tetragonal Na2AuH5 [I4mm]
functional: PBEsol
elastic constant C13: 13.34 GPa
elastic constant C33: 34.44 GPa
elastic constant C44: 12.98 GPa
Poisson's ratio (Hill average): 0.246
longitudinal speed of sound in a polycrystal: 2.990 km/s
transverse speed of sound in a polycrystal: 1.736 km/s

tetragonal ordered ZnSn0.5Ge0.5N2 [I-4]
functional: PBEsol
elastic constant C13: 134.3 GPa
elastic constant C33: 231.0 GPa
elastic constant C44: 116.0 GPa
Poisson's ratio (Hill average): 0.291
longitudinal speed of sound in a polycrystal: 6.495 km/s
transverse speed of sound in a polycrystal: 3.528 km/s

Mo2RhCu [P4/mmm]
functional: PBEsol
elastic constant C13: 208.8 GPa
elastic constant C33: 357.7 GPa
elastic constant C44: 127.8 GPa
Poisson's ratio (Hill average): 0.338
longitudinal speed of sound in a polycrystal: 5.984 km/s
transverse speed of sound in a polycrystal: 2.962 km/s

tetragonal CaCu2SiS4 [I-42m]
functional: PBEsol+U+D4
elastic constant C13: 65.07 GPa
elastic constant C33: 53.79 GPa
elastic constant C44: 25.87 GPa
Poisson's ratio (Hill average): 0.390
longitudinal speed of sound in a polycrystal: 4.851 km/s
transverse speed of sound in a polycrystal: 2.062 km/s

tetragonal Rb2MoCl4Br2 [I4/mmm]
functional: PBEsol
elastic constant C13: 10.71 GPa
elastic constant C33: 17.88 GPa
elastic constant C44: 9.00 GPa
largest spin moment on one atom: 1.426 μB
Poisson's ratio (Hill average): 0.295
longitudinal speed of sound in a polycrystal: 2.454 km/s

rhombohedral CsRbK2ZnP2 [R3m]
functional: LDA
elastic constant C13: 11.61 GPa
elastic constant C33: 42.06 GPa
elastic constant C44: 3.71 GPa
Poisson's ratio (Hill average): 0.338
longitudinal speed of sound in a polycrystal: 3.140 km/s
transverse speed of sound in a polycrystal: 1.553 km/s

rhombohedral Mg2AsPS6 [R3]
functional: HSE06+D3(BJ)
elastic constant C13: 8.23 GPa
elastic constant C33: 41.33 GPa
elastic constant C44: 11.13 GPa
Poisson's ratio (Hill average): 0.225

La2InAl [P4/mmm]
functional: PBEsol
elastic constant C13: 48.25 GPa
elastic constant C33: 66.88 GPa
elastic constant C44: 45.37 GPa
Poisson's ratio (Hill average): 0.296
longitudinal speed of sound in a polycrystal: 3.771 km/s
transverse speed of sound in a polycrystal: 2.029 km/s